Computed values

Compound & Case & Functional & Remark & Relaxed depth of the retained Ar under the host's uppermost atom, negative when above [angstrom] & Distance from the Ar that stays to the nearest Si atom (after relaxing) [Å] & Number of the slab's original bonds that stay broken between surviving atoms after relaxing & Number of new bonds in the slab between the atoms that remain, after relaxing \\
\hline
Si(111):H (one H per top Si atom) after exchange of 7.8 H per nm² for F & one impact of a neutral 50 eV Ar atom, normal incidence, impact parameter 1.72 Å to F (1.6 Å above the top) and 1.72 Å to Si (at the top), slab at 0 K & r²SCAN molecular dynamics & not checked against measurements; the slab is thin for this impact; one trajectory, not a mean & 1.7 & 3.19 & 14 & 19 \\